1. Zn3Ta2O8 in C2/c: a fit to the RPA's screening (on r²SCAN's bands) inverse screening length μ 1.39 Å⁻¹